## Ta3WO6 (R3), Nb substituting for Ta (site 3 of 3), 1 in 12
SCAN+rVV10 results
remark: doubtful: it includes the strain energy of another functional's geometry
energy of substitution: -1.16 eV